First-principles data

compound & symmetry & case & functional & mean distance to the nearest neighbour [Å] & distance between the film's outermost nuclei [Å] & shortest distance between two atoms [Å] \\
\hline
LuVO$_3$ & Pnma & (001) face, 7.7 Å thick & r2SCAN & 2.001 & 6.751 & 1.877 \\